crystal, space group, case, method, remark, result
GeMoTe3, -, sheet, PBE, not the ground state, average distance from each atom to its closest neighbor 2.632 angstrom; out-of-plane distance between the outermost atoms 3.525 angstrom; lattice parameter along the a axis 7.001 angstrom; Mo–neighbour distance averaged over the 6 closest atoms 2.837 angstrom
TaSiC2(11-20), P3m1, slab thickness = 8.0 Å, PBEsol, -, average distance from each atom to its closest neighbor 1.912 angstrom; separation of the film's two opposite outermost atomic planes 6.939 angstrom; shortest interatomic contact 1.793 angstrom
Ni3Sn, Pmmn, "(100) surface, 4.3 Å film", PBE, -, average distance from each atom to its closest neighbor 2.524 angstrom; separation of the film's two opposite outermost atomic planes 2.633 angstrom; shortest interatomic contact 2.470 angstrom
WC-type NbN(11-20), -, slab thickness = 10.3 Å, PBEsol, -, average distance from each atom to its closest neighbor 2.154 angstrom; separation of the film's two opposite outermost atomic planes 8.618 angstrom; shortest interatomic contact 2.046 angstrom